Formula	Symmetry	Case	Functional	Result	experiment
Li4C3	C2/m	-	r2SCAN+rVV10	density ρ 1.56 g/cm^3; energy of cohesion 4.33 eV atom⁻¹	-
Ag3PO4	P-43n	-	r²SCAN	density ρ 6.38 g/cm^3; energy relative to the most stable decomposition products 12 meV per atom; energy of cohesion 4.14 eV atom⁻¹	density 6.37 g/cm³
BaGeF₆	R-3m, rhombohedral	-	r²SCAN	density ρ 4.85 g/cm^3; energy relative to the most stable decomposition products -127 meV per atom; energy of cohesion 4.74 eV atom⁻¹	density 4.56 g/cm³
Ca₂NaC₆S₂	R3m, rhombohedral	-	r²SCAN	density ρ 2.35 g/cm^3; energy of cohesion 6.03 eV atom⁻¹; electronic DOS g(E_F) 0.149 per eV per atom	-
MgB	P63/mmc	no spin	r²SCAN	density ρ 2.22 g/cm^3; energy of cohesion 3.72 eV atom⁻¹; electronic DOS g(E_F) 0.233 per eV per atom	-
β-VAg₃O₄	-	-	r²SCAN	density ρ 5.99 g/cm^3; energy relative to the most stable decomposition products 38 meV per atom	-
NbTiN₂	R-3m, rhombohedral	-	r²SCAN	density ρ 6.94 g/cm^3; energy relative to the most stable decomposition products 99 meV per atom; energy of cohesion 6.71 eV atom⁻¹; electronic DOS g(E_F) 0.41 per eV per atom	-
AmCsO₄	P2₁/c, monoclinic	-	r²SCAN	density ρ 6.75 g/cm^3; energy relative to the most stable decomposition products 80 meV per atom; energy of cohesion 4.33 eV atom⁻¹	-
AlTi₄SiN₂	Pmma, orthorhombic	-	r²SCAN	density ρ 4.52 g/cm^3; energy relative to the most stable decomposition products 43 meV per atom; energy of cohesion 5.88 eV atom⁻¹; electronic DOS g(E_F) 0.40 per eV per atom	-
Ga₅Lu₃O₁₂ garnet	-	-	r2SCAN+rVV10	density ρ 7.92 g/cm^3; energy relative to the most stable decomposition products -27 meV per atom; energy of cohesion 6.01 eV atom⁻¹	-
Mo₂NaKO₄	R-3m, rhombohedral	-	r2SCAN+U	density ρ 5.18 g/cm^3; energy relative to the most stable decomposition products 6 meV per atom	-
Al₂FeO₄	I4₁/amd, tetragonal	-	r2SCAN+U	density ρ 4.26 g/cm^3; energy relative to the most stable decomposition products -8 meV per atom	Al2FeO4 (hercynite, Fd-3m): density 4.3 g/cm³